When Al₃AsPSb (space group Cm, no. 8) (+4.5% biaxial strain in the (001) plane) is calculated with PBE0, the calculated smallest direct gap is 2.372 eV.
When cesium thallium trichloride (CsTlCl₃) (space group Fm3̄m, no. 225) is calculated with HSE, the calculated smallest direct gap is 2.330 eV.
We ran GGA-PBE on ordered Sc₀.₈In₀.₂N (space group R3̄m, no. 166) (-0.75% biaxial strain in the (10-10) plane) and found that its calculated smallest direct gap is 1.382 eV.
When CuTe2I (space group P21/c) (+6.75% shear strain between [001] and [010]) is calculated with HSE, the calculated smallest direct gap is 1.587 eV. Measurements on unstrained CuTe2I (P21/c) find an optical gap of 1.2 eV (single crystal, 298 K, spectral reflectance).
We ran HSE06@PBE on rhombohedral LN (space group R3c, no. 161) (+0.8% uniaxial strain along [0001]) and found that its calculated smallest direct gap is 5.469 eV. Experiment gives unstrained LiNbO3 (R3c) a smallest direct gap of 3.9 eV (single crystal, 298 K, direct transition).
We ran r2SCANh on ZnO (space group F-43m) (+5.4% shear strain between [001] and [110]) and found that its calculated smallest direct gap is 1.968 eV. Measurements on unstrained ZnO (zinc blende, F-43m) find a band gap of 3.27 eV.
We ran HSE03 on YScTa2O8 (space group P2) (+1.6% uniaxial strain along [010]) and found that its calculated smallest direct gap is 5.514 eV.
When Be₃O₄Zn (space group Amm2, no. 38) is calculated with GGA-PBE, the calculated smallest direct gap is 3.571 eV.
When ordered Si₁.₅Ge₁.₅N₄ (space group R3, no. 146) is calculated with PBE0, the calculated smallest direct gap is 5.504 eV.
When KMgHBr2 (space group Pmmm) (on the lattice of RbMgHBr2) is calculated with GGA-PBE, the calculated smallest direct gap is 4.244 eV.
We ran HSE on sinoite (disilicon dinitride oxide) (+1.5% biaxial strain in the (010) plane) and found that its calculated smallest direct gap is 6.169 eV.
We ran HSE06@PBE on ordered GaAs₀.₂₅P₀.₇₅ (space group P4̄3m, no. 215) (+2.4% uniaxial strain along [110], other dimensions held) and found that its calculated smallest direct gap is 1.687 eV.
We ran DFT-LDA on Al₂GaSb₃ (space group I4̄m2, no. 119) and found that its calculated smallest direct gap is 0.592 eV.
We ran GGA-PBEsol on O₆Pt₃Zn (space group Cmmm, no. 65) (+0.5% uniaxial strain along [100]) and found that its calculated smallest direct gap is 0.358 eV.
When gallium(III) arsenide (GaAs) (on the lattice of AlAs) is calculated with GW (G₀W₀@PBE), the calculated smallest direct gap is 0.660 eV. When unstrained GaAs (sphalerite, F-43m) is measured, the band gap is 1.43 eV (at Γ).
We ran HSE on Sc2GaAlO6 (space group P-6m2) (-3% biaxial strain in the (0001) plane) and found that its calculated smallest direct gap is 5.461 eV.
When a two-dimensional crystal of GeI₂LaY (-0.75% biaxial strain in its plane) is calculated with HSE06@PBE, the calculated smallest direct gap is 0.934 eV.
We ran PBE+D3 on HgS₄SnZn (space group I4̄, no. 82) (-1.5% uniaxial strain along [110]) and found that its calculated smallest direct gap is 1.442 eV.
When marcasite-type iron diselenide is calculated with HSEsol, the calculated smallest direct gap is 2.050 eV.
When GeN₄Si₂ (space group Pm, no. 6) (-0.8% biaxial strain in the (100) plane) is calculated with PBE+D3(BJ), the calculated smallest direct gap is 3.590 eV.
We ran HSE06@PBE on cubic sodium tantalum oxide (+1% biaxial strain in the (001) plane) and found that its calculated smallest direct gap is 4.851 eV. Measurements on unstrained NaTaO3 (orthorhombic, Pnma) find a band gap of 4.1 eV (direct).
We ran PBE0@PBE on AlInN₃Y (space group I4mm, no. 107) and found that its calculated smallest direct gap is 2.667 eV.
When Li₂NbO₆V (space group Fm3̄m, no. 225) is calculated with WC, the calculated smallest direct gap is 0.535 eV.
We ran HSE03 on indium(III) arsenate (InAsO₄) (space group P3₁21, no. 152) and found that its calculated smallest direct gap is 4.058 eV.
When Ba2CaTi3O9 (space group Cmmm) (+1.2% shear strain between [001] and [100]) is calculated with HSE06+D3(BJ)-ATM, the calculated smallest direct gap is 3.382 eV.
When WMoTe4 (space group P-6m2) (+3% biaxial strain in the (0001) plane) is calculated with DFT-LDA, the calculated smallest direct gap is 0.661 eV.
We ran GGA-PBEsol on a two-dimensional crystal of AsP and found that its calculated smallest direct gap is 0.688 eV.
When a two-dimensional crystal of ordered Cd₀.₅Zn₀.₅Cl₂ is calculated with HSE, the calculated smallest direct gap is 5.500 eV.
When As₂Be₂Ca (space group P3̄m1, no. 164) (+1% uniaxial strain along [0001]) is calculated with HSE06@PBE, the calculated smallest direct gap is 2.118 eV.
We ran HSEsol on AlGaN2 (space group P3m1) and found that its calculated smallest direct gap is 4.140 eV.
We ran HSE06@PBE on AlSb (space group F-43m) (-1.2% biaxial strain in the (111) plane) and found that its calculated smallest direct gap is 2.265 eV. In experiments on unstrained AlSb (F-43m), the smallest direct gap is 2.2 eV.
When BiLi₂NbO₆ (space group Amm2, no. 38) (+3% uniaxial strain along [010], other dimensions held) is calculated with GGA-PBEsol, the calculated smallest direct gap is 0.284 eV.